Simulation summary

When Va_Hf in ordered Hf0.5Ti0.5O2 [I-4m2] (at the chemical potential limit most favorable to the defect) is calculated with r2SCAN with HSE06 band edges (remark: further charges may be stable; By its imaginary polar vibration the perfect crystal would distort at 0 K, and these numbers are for the undistorted form), the ΔH_f (E_F = E_VBM + E_g/2) is 3.96 eV.